Simulation summary

Task: estimate the r2SCAN result for YGaO3 (R-3c).
Answer: distance to the convex hull 92 meV atom⁻¹, crystal binding energy relative to isolated atoms 6.03 eV per atom and calculated density 6.26 g cm⁻³

Q: What does r2SCAN+rVV10 give for C24H22O12P4Rb2 (P-1, triclinic)?
A: The E_form is -0.68 eV per atom.

Task: estimate the r2SCAN result for C2 P1 Sc4 (Cmcm, orthorhombic) (remark: metallic, and in good metals electrons carry most of the heat).
Answer: Pugh's ratio B/G 1.49, speed of sound (longitudinal) 8.20 km s⁻¹, shear-wave speed cs 4.88 km s⁻¹, mean sound velocity vm 5.41 km s⁻¹, Debye temp. 643 K and theoretical minimum κL 1.6 W/mK

Task: estimate the r2SCAN result for Mn5 P3 U1 (Pnma, orthorhombic).
Answer: elastic stiffness constant C44 89.6 GPa, elastic stiffness constant C55 82.9 GPa and elastic stiffness constant C66 103 GPa

Q: What does r2SCAN give for Ba3PbTa2O9 (P-3m1)?
A: The energy separation between the two highest valence bands is 1.18 eV.

Q: What does r2SCAN give for Ta2Pd9Au (P4/mmm)?
A: The E_form is -0.40 eV per atom.

Q: What does r2SCAN give for Bi1 In9 Sn2 (P4/mmm, tetragonal)?
A: The E_form is 0.06 eV per atom.

Task: estimate the r2SCAN+rVV10 result for K6IBr3Cl2 (C2/m).
Answer: mean K Bader volume 22.0 Å³, mean I Bader volume 57.6 Å³, mean Br Bader volume 47.8 Å³ and mean Cl Bader volume 41.6 Å³

Task: estimate the r2SCAN result for Al2 Li1 Rh1 (Fm-3m, cubic).
Answer: number of 4d electrons per rhodium atom in filled states 8.6, mean energy of the filled rhodium 4d states measured from the Fermi level -2.99 eV, number of 3p electrons per aluminum atom in filled states 2.2 and mean energy of the filled aluminum 3p states measured from the Fermi level -3.55 eV

Q: What does r2SCAN+rVV10 give for C18H22N2O6 (C2, monoclinic)?
A: The mean C Bader volume is 8.0 Å³, the mean H Bader volume is 6.3 Å³, the mean O Bader volume is 16.3 Å³ and the mean N Bader volume is 10.8 Å³.

Task: estimate the r2SCAN+rVV10 result for C34H28Cl4Cu2N2O8 (P-1, triclinic).
Answer: mean N Bader volume 12.9 Å³, mean H Bader volume 6.4 Å³, mean Cu Bader volume 9.1 Å³, mean C Bader volume 10.2 Å³, mean O Bader volume 15.0 Å³ and mean Cl Bader volume 31.1 Å³

Task: estimate the r2SCAN result for C2 Cs2 K1 O6 (C2/m, monoclinic).
Answer: minimum carbon–oxygen bond distance d_min 1.28 Å, minimum potassium–oxygen bond distance d_min 2.69 Å and minimum cesium–oxygen bond distance d_min 3.14 Å